Simulation summary

TbTiSi [P4/nmm], neutral Si-on-Ti antisite, 24-atom cell, from the pure elements by DFT-PBEsol => formation energy -0.21 eV
GdYPd$_6$In [P3m1] by LDA+U+SOC (remark: doubtful: it includes the strain energy of another functional's geometry) => energy of mixing from Gd2Pd6In and Y2Pd6In in the P-3m1 structure -0.085 meV/atom
Cu$_2$Ti$_3$O$_8$ [C2/m], neutral Ti vacancy ($\mathrm{V_{Ti}}$) (site 2 of 2), 26-atom supercell by GAM (remark: not the ground state; doubtful: the moment doesn't fit the electron count, so bands are partly filled on this k-mesh) => net spin moment of the cell 2.356 μB, largest spin moment on one atom 0.434 μB
TaSnSSe$_3$ [P3m1], Bi replacing S ($\mathrm{Bi_{S}}$), 1 out of 4 by r2SCAN+D3(BJ) => lattice constant a 3.651 Å, lattice constant c 12.49 Å, mean distance from the doped site to its 3 nearest neighbours 2.932 Å, change in volume per atom 2.671 %
hexagonal FeGe [P6/mmm], Ru replacing Fe ($\mathrm{Ru_{Fe}}$), 1 out of 18 by DFT-PBEsol => lattice constant a 4.922 Å, lattice constant c 3.982 Å, mean distance from the doped site to its 10 nearest neighbours 2.518 Å, change in volume per atom 1.417 %
Ru$_4$Ni$_3$, (100)-oriented slab, roughly 8 Å in thickness, corresponding to a {221} face of the cubic parent by DFT (r2SCAN) => calculated band gap 0.00 eV
HfCo$_2$Al$_5$ [I4/mmm], Pt replacing Co ($\mathrm{Pt_{Co}}$), 1 out of 8 by DFT-PBEsol => density of states within about 0.4 eV of the Fermi level 0.427 states/eV per atom
GaAlNAs (100) [Pmn2$_1$], 8.7 Å thick layer by hybrid DFT (HSE06) => ionization energy 5.52 eV